Computed values

rVV10 predicts that a freestanding sheet of HfPtS₃Se in Pm, No. 6 (1 layer) (remark: doubtful) has an IP of 6.26 eV.
DFT (LDA) predicts that the (010) surface of NaMoO3F in P21/m (3.7 Å film) has an IP of 8.33 eV.
r2SCAN+D3(BJ) gives a freestanding sheet of RhGaSe₃ in P2₁/m, No. 11 (3 layers) an IP of 5.72 eV.
DFT-PBEsol gives a thin film exposing the (100) face of KLiS (about 13 Å thick) an IP of 4.10 eV.
DFT-HSE06 predicts that Sr₂Cu₂ZnO₂Se₂ (100) in I4/mmm, No. 139 (8.1 Å film) has an IP of 4.39 eV.
DFT-HSE06 gives a sheet of HfSn2Se6 an IP of 6.76 eV.
HSE12s gives RbKAg₂Te₂ (112̄0) in P3̄m1, No. 164 (7.1 Å film) an IP of 4.95 eV.
HISS gives the (101) surface plane of low cristobalite (SiO₂) (12.3 Å film) an IP of 10.35 eV. As measured, SiO2 (amorphous) has an ionisation energy of 9.4 eV.
HSE12s predicts that a freestanding sheet of ZrW₂O₈ has an IP of 10.47 eV.
DFT-r2SCAN predicts that SrVZnF₆ (112̄0) in P312, No. 149 (10.8 Å film) has an IP of 3.73 eV.
DFT-r2SCAN gives the (010) surface of Li2NbO3 in C2/m (8.8 Å film) an IP of 4.27 eV.
r2SCAN+D3(BJ)-ATM gives orthorhombic LaS₂ (100) (8.0 Å film) an IP of 6.11 eV.
DFT-PBEsol predicts that Sr₃As₂ (010) in Immm, No. 71 (8.9 Å film) has an IP of 3.10 eV.
r2SCAN+rVV10 predicts that FeSbSe (010) in P2₁/c, No. 14 (12.1 Å film) has an IP of 4.83 eV.
GAM gives Cd₂ZnSe₃ (110) in Cmc2₁, No. 36 (12.3 Å film) an IP of 5.67 eV.
r2SCAN+D3(BJ)-ATM gives the (11-20) surface of Cd3STe2 in P3m1 (4.4 Å film) an IP of 5.79 eV.
DFT-HSE06 predicts that scheelite-type YVO₄ (101) (4.6 Å film) has an IP of 7.91 eV.
DFT-r2SCAN predicts that a thin film exposing the (110) face of Ba₂AuSb (about 12 Å thick (on the ordered crystal's own axes), with Bi for the outermost Sb) has an IP of 3.05 eV.
DFT-PBEsol predicts that MgPb₂S₂Se (112̄0) in P3m1, No. 156 (6.1 Å film) has an IP of 4.62 eV.
DFT-PBEsol predicts that InCrO₃ (0001) in R3̄, No. 148 (9.4 Å film) has an IP of 3.79 eV.
MS0 predicts that AgTlS (010) in Pnma, No. 62 (8.7 Å film) has an IP of 5.16 eV.
HSEsol predicts that In₂Ga₂As₃Sb (010) in Cm, No. 8 (4.2 Å film) has an IP of 5.59 eV.
r2SCAN+D4 predicts that LuBiO₄ (010) in C2/c, No. 15 (10.9 Å film) has an IP of 7.41 eV.
HISS gives the (100) surface of CaTiF6 in C2/m (12.3 Å film) an IP of 11.78 eV.
N12 predicts that TlCdBr₃ (010) in Pnma, No. 62 (8.2 Å film) (remark: doubtful: a label or description may not fit the structure that was computed) has an IP of 6.35 eV.
DFT-PBEsol predicts that ordered K₀.₂Na₀.₈I (110) in I4/mmm, No. 139 (9.8 Å film) has an IP of 5.83 eV.
HSEsol gives Bi₂Se₃ (100) in P2₁/m, No. 11 (14.4 Å film) an IP of 6.08 eV.
DFT-PBEsol predicts that Li₂SnF₆ (001) in P4₂/mnm, No. 136 (13.8 Å film) has an IP of 8.66 eV.
DFT-r2SCAN gives Cs₂PdTe₂ (010) in Immm, No. 71 (12.3 Å film) an IP of 3.96 eV.
DFT-PBEsol predicts that Cd_{Hg} in a sheet of HgI₂ (1 in 8) has an IP of 6.38 eV.
r2SCAN+D4 gives a freestanding sheet of InGa₃TeSe₃ in Cm, No. 8 (1 layer) (remark: doubtful) an IP of 5.50 eV.
HISS+SOC gives PbSe₂ (100) in I4/mcm, No. 140 (12.8 Å film) an IP of 5.28 eV.